Computed values

r2SCAN+rVV10 predicts that a t-ZrO2 (101) slab in vacuum (P42/nmc, 5 cation layers) (indexed with a = 3.6 Å, b = 3.6 Å, c = 5.2 Å, 4 × (O → 2 F) per 45 Å² surface cell on each side) (remark: not checked against measurements; it may have no barrier to the lower form; only metastable) has an in-plane polar displacement of cations relative to anions at the film centre (magnitude) of 0.037 Å and a mid-film cation–anion polar displacement (out-of-plane magnitude) of 0.000 Å.
r2SCAN+rVV10 predicts that a t-HfO2 (100) slab in vacuum (P42/nmc, 8 cation layers) (indexed with a = 3.6 Å, b = 3.6 Å, c = 5.2 Å, 3 × (O → 2 F) per 37 Å² surface cell on each side) (remark: not checked against measurements; it may have no barrier to the lower form; only metastable) has an in-plane polar displacement of cations relative to anions at the film centre (magnitude) of 0.066 Å and a mid-film cation–anion polar displacement (out-of-plane magnitude) of 0.025 Å.
r2SCAN+rVV10 gives a free-standing (-101) film of 8 cation layers cut from monoclinic (P21/c) Hf0.5Zr0.5O2 (Hf and Zr in alternate planes, 1×2 cell, bare) (remark: not checked against measurements) an in-plane polar displacement of cations relative to anions at the film centre (magnitude) of 0.043 Å and a mid-film cation–anion polar displacement (out-of-plane magnitude) of 0.000 Å.